With r2SCAN, we obtain for PdKRbH2 [I4mm] an electrons per atom (filled shells, Rb 4p) of 6.0, a band centre from the valence band top (filled shells, Rb 4p) of -11.74 eV, an electrons per atom (filled shells, K 3p) of 6.0, a band centre from the valence band top (filled shells, K 3p) of -14.66 eV, an electrons per atom (filled shells, Pd 4d) of 9.6 and a band centre from the valence band top (filled shells, Pd 4d) of -1.24 eV.
With r²SCAN+rVV10, we obtain for C15H22O3 [P1] an electrons per atom (filled shells, C 2p) of 2.8, a band centre from the valence band top (filled shells, C 2p) of -4.89 eV, an electrons per atom (filled shells, H 1s) of 0.6, a band centre from the valence band top (filled shells, H 1s) of -5.28 eV, an electrons per atom (filled shells, O 2p) of 4.6 and a band centre from the valence band top (filled shells, O 2p) of -4.64 eV.